First-principles data

compound & symmetry & system & functional & remark & result \\
\hline
(101) surface of α-cristobalite SiO$_{2}$ with a single-silanol density of 4.9 nm⁻² & - & etch step (*O)3Si(SH) + HF(g) + H2O(g) → (*O)3SiF + H2O(g) + H2S(g) (HF replacing SH, with H2O as the proton's relay), 1.63 nm² cell & rev-vdW-DF2//r2SCAN+rVV10 & not checked against measurements & E$_{coads}$ (both molecules before reaction, negative when bound) -1.18 eV; E(separated products) − E(separated reactants) -0.62 eV; reaction energy ΔE at the most favourable site found (isolated reactants to isolated products) -0.72 eV; energy change on forming the adsorbed products from the separated reactants -1.52 eV; energy to remove the two co-adsorbed product molecules to the gas phase 0.90 eV \\
initially bare amorphous InGaZnO4, after replacing 1.7 O per nm² by S & - & reaction O(surface) + 1/2 S2(g) → S(surface) + 1/2 O2(g), 1.16 nm² cell & rev-vdW-DF2//r2SCAN+rVV10 & not checked against measurements; one patch of a glass that a learned potential made & average reaction energy from zero to this coverage 0.34 eV \\
oxygen vacancy in amorphous indium–gallium–zinc oxide (In:Ga:Zn atomic ratio 2:1:3) & - & mean over 4 sites with 2 In + 1 Ga + 1 Zn around the O site & hybrid DFT (HSE06) & a learned potential made the glass; not checked against measurements; the RPA puts such levels lower in energy; leaves out sites that trap nothing; some of its traps are shallow in r2SCAN, and may ionise in a larger cell & charge-state transition level (2+/0) under the CBM -0.47 eV; (+2/0) charge transition level below the conduction band minimum, after any downhill hop in each charge state -0.62 eV; ε(+2/0) below the CBM, with both charge states at the same site -0.13 eV \\
hydroxylated m-ZrO$_{2}$(-111) (4.5 μ-OH per nm²) & - & band of the bend of OH bonded to Hf and Zr (the highest in wavenumber of 3 such; one mode per cell) at the reacting site after the step O-H* + HfCl4 → O-HfCl3* + HCl, 1.3 nm² cell & r2SCAN+rVV10 & such values missed their lab check in r2SCAN+rVV10; the product may have lower forms & ω$_{harm}$ 769 cm⁻¹ \\
orthorhombic YGe$_{3}$ & Cmcm, No. 63 & r2SCAN structure, axes c < a < b & LAK & - & G/A (ballistic) across (001) 0.557 ×10¹⁵ S/m²; G/A (ballistic) across (100) 0.544 ×10¹⁵ S/m²; G/A (ballistic) across (010) 0.226 ×10¹⁵ S/m²; G/A (ballistic) across (110) 0.538 ×10¹⁵ S/m²; G/A (ballistic) across (101) 0.521 ×10¹⁵ S/m²; G/A (ballistic) across (011) 0.550 ×10¹⁵ S/m² \\
β-Ga$_{2}$O$_{3}$ & C2/m, No. 12 & C incorporated on the O sublattice next to an O vacancy, in its lowest form at each charge & hybrid DFT (HSE06) & not checked against measurements & trace of the relaxation volume tensor for q = +2, E$_{F}$ at the VBM 7.6 Å3; relaxation volume of the defect with charge +2, electron chemical potential at the CBM 22.4 Å3; strain derivative of the defect formation energy, dE_f/dε, for biaxial tension in the (001) plane, q = +2, E$_{F}$ at the VBM -227 meV/%; formation energy change per unit tensile strain under [100] uniaxial stress, q = +2, E$_{F}$ at the valence band maximum -73 meV/% \\
reaction AlH3(N(CH3)3)* → AlH3* + N(CH3)3* on Al-terminated θ-CuAl2(001) precovered with 21.9 Cu per nm² & - & 1.46 nm² cell & rev-vdW-DF2 & this method missed its lab check on clean surfaces' barriers; the surface itself rearranges; the layer rearranges into a lower form than its reference; an adsorbed state may be short-lived; it may split as it lands; the layer has a lower arrangement that the search missed; the barrier may be far too high, as the path may not begin at the reactant's lowest pose; counts from the reactant's rearranged layer; the top may be too high, as its layer is in a higher form than the reactant's; the layer is metastable & activation energy from the adsorbed reactant 1.25 eV \\
hexagonal YAl$_{3}$ & P6$_{3}$/mmc, No. 194 & interstitial Cl & RPBE + defect scattering theory & not checked against measurements & orientationally averaged specific residual resistivity (dilute limit) 48.0 μΩ cm per at.% \\